First-principles data

Compound & Case & Method & Remark & Result \\
\hline
clean Co(0001) & reaction MoCl3* → MoCl2* + Cl* (further dissociation; following MoCl5 → MoCl4* + Cl* and then MoCl4* → MoCl3* + Cl*; the grafted Mo is bonded to five Co of the surface), 0.84 nm² supercell & rev-vdW-DF2//r2SCAN+rVV10 & not checked against measurements; the reference surface isn't in its lowest form & ΔE‡ (from the start of the path) 0.15 eV; barrier for the reverse reaction 0.11 eV \\
SiH on Cu(111) & supercell area of 0.9 nm² & r2SCAN+rVV10//rev-vdW-DF2 & - & E_f per adsorbate at 1.1 nm⁻² (average, referenced to SiH₄(g) and H₂(g)) -0.20 eV; E_f per adsorbate at 4.4 nm⁻² (average, referenced to SiH₄(g) and H₂(g)) -0.61 eV; E_f per adsorbate at 6.7 nm⁻² (average, referenced to SiH₄(g) and H₂(g)) -0.61 eV; E_f per adsorbate at 8.9 nm⁻² (average, referenced to SiH₄(g) and H₂(g)) -0.55 eV; E_f per adsorbate at 11.1 nm⁻² (average, referenced to SiH₄(g) and H₂(g)) -0.47 eV; E_f per adsorbate at 13.3 nm⁻² (average, referenced to SiH₄(g) and H₂(g)) -0.33 eV \\
amorphous phase of In-Ga-Zn-O with 1:2:1 cation stoichiometry & O atom (bonded to 3 Ga at 1.83 to 1.95 Å), defect-free quenched configuration #3 & r2SCAN with semicore states & such values missed their lab check; a learned potential made the glass & ¹⁷O C_Q 6.95 MHz \\
amorphous phase of In-Ga-Zn-O with 1:1:2 cation stoichiometry & Zn atom (bonded to 4 O; 3.83 Å from the defect) at interstitial H (charge -1; as a hydroxyl; nearest metals Zn at 2.3 Å, In at 2.5 Å, In at 2.8 Å, Zn at 2.8 Å and Ga at 3.1 Å) & HSE06 on r2SCAN geometries & such values missed their lab check; a learned potential made the glass; it may ionize in a larger cell; metals trap two of the electrons, and in HSE06 such forms are almost never as stable as charge +1; includes a lasting rearrangement of the glass & QCC C_Q for Zn-67 23.5 MHz \\